Computed values

regular Al-Sn bond near the interface of amorphous Al₂O₃ on SnO(001), 0.7 Å into the SnO from interface 1, total charge 0, reaction: Al-Sn + HF → Al-F + H-Sn | HISS (remark: one path at one site in one model; may include a change elsewhere in the stack; more than one step, with one saddle converged; the end differs between HSE06 and r2SCAN; not checked against measurements) | reverse barrier: 2.07 eV
single adsorbed silver atom on (111)-oriented rhodium strained 3% in biaxial tension | DFT-PBEsol | distance to the nearest Rh atom (at the easiest hop's saddle): 2.61 Å | height above the clean surface's outermost atom (at the easiest hop's saddle): 2.15 Å | Bader charge (at the easiest hop's saddle): 0.10 e | magnitude of its Hirshfeld spin moment (at the easiest hop's saddle): 0.00 μB